Calculated properties

compound, symmetry, case, functional, remark, ΔE_sub [eV]
SnSrLi2Se4, I-42m, "Cd on the Li site, 1/8 substitution", LDA, doubtful: it includes the strain energy of another functional's geometry, 2.47
Cu3Au2Pd3, Pmmm, "Mn on the Pd site (site 2 of 3), 1/12 substitution", r2SCAN, -, -0.33
ordered AlAs0.375Sb0.625, Pm, "Bi on the Sb site (site 2 of 4), 1/20 substitution", N12, doubtful: it includes the strain energy of another functional's geometry, 0.62
A15 trichromium silicide, -, "Ge on the Cr site, 1/24 substitution", PBEsol, -, 1.97
Al3Cu2, P-3m1, "Fe on the Cu site, 1/12 substitution", PET-OMat-S (machine-learned potential), -, -1.24
Cu3CaSe3, R-3, "Mg on the Ca site, 1/4 substitution", PET-OMat-S (machine-learned potential), -, 1.81
ordered Cs1.5Rb0.5KBi, P3m1, "Na on the Rb site, 1/4 substitution", PBEsol, -, 0.29
Al5InP6, C222, "Si on the P site (next to 3 Al and 1 In), 1/12 substitution", r2SCAN, doubtful, 2.61
AuAgBaS2, C2/m, "Cu on the Au site, 1/6 substitution", r2SCAN+rVV10+SOC, doubtful: it includes the strain energy of another functional's geometry, -0.19
Al2GaCu3Se6, C2, "Sn on the Al site (site 1 of 3), 1/8 substitution", PBEsol+D3(BJ), doubtful: it includes the strain energy of another functional's geometry, 1.96
Ti2TaC3, P-3m1, "P on the C site (next to 3 Ta and 3 Ti), 1/12 substitution", PET-OMAD-S (machine-learned potential), -, 1.42
ZrNi2Ge2, I4/mmm, "Si on the Ge site, 1/10 substitution", HSE06, -, -0.63
CaAg2In2, Fmmm, "Sc substituting for Ca, 1 in 6", r2SCAN, doubtful: it includes the strain energy of another functional's geometry, 0.83
Zr3Ir2NiZnAl2, Cm, "Hf substituting for Zr (site 1 of 2), 1 in 9", r2SCAN, -, 0.02
SnPb7S8, P4/mmm, "As on the S site (site 3 of 4), 1/16 substitution", PET-MAD-S 1.6 (machine-learned potential), -, 1.53
In5Ti2, P4/mbm, "Tl on the In site (site 1 of 2), 1/20 substitution", PET-OMat-S (machine-learned potential), -, 0.47